Simulation summary

Compound	Space group	Theory	Remark	ΔE$_{mix}$ vs. I-42m MgAl$_2$Se$_4$ and I-42m MgAl$_2$S$_4$ [meV/atom]
MgAl$_2$Se$_2$S$_2$	C2	SCAN	doubtful: it includes the strain energy of another functional's geometry	2.558